DFT results

Within DFT-PBEsol, KRuTeO6 (P312) (remark: not the ground state) is found to have a lowest optical phonon frequency at Γ (imaginary shown as negative) of 101.7 cm-1.
MgMnCr4Se8 (I-4m2) was studied in r2SCAN+rVV10, where its highest spin moment of any atom equals 4.356 Bohr magnetons.
MnCuIn2 (P4/mmm) was studied in BEEF-vdW, where its magnetic moment equals 0.81 μB/atom.
A neutral Al-on-Hf antisite (next to 4 Al and 8 Hf) in Hf6InAl (P4/mmm) (32-atom cell) was studied in hybrid DFT (HSE06), where its electronic DOS in a window of about ±0.4 eV centered on the Fermi energy equals 0.667 states/eV per atom.
A gold-for-palladium substitution (13-fold site) in Zr3Pd2Zn (P4mm) (1 of 8 replaced) was studied in hybrid DFT (HSE06), where its electronic DOS in a window of about ±0.4 eV centered on the Fermi energy equals 0.582 states/eV per atom.
Within DFT-PBEsol, the (100) face of SrCo2Ga5 (Immm) (t_film = 5.9 Å) is found to have a surface energy γ of 1.26 J m⁻².
Within hybrid DFT (HSE06), Cd substituting for Lu in Lu2Si2O7 (C2/m) (1 in 6) (remark: doubtful: it includes the strain energy of another functional's geometry) is found to have a substitution energy E_sub of 9.40 eV.
Within DFT-PBEsol, a zirconium-for-tantalum substitution in TaFe4Zn (F-43m) (1 of 4 replaced) is found to have an electronic DOS in a window of about ±0.4 eV centered on the Fermi energy of 0.774 states/eV per atom, a spin polarisation in the vicinity of the Fermi level of -7.09 %, a net μ_spin per cell of 22.55 Bohr magnetons and a highest spin moment of any atom of 1.566 Bohr magnetons.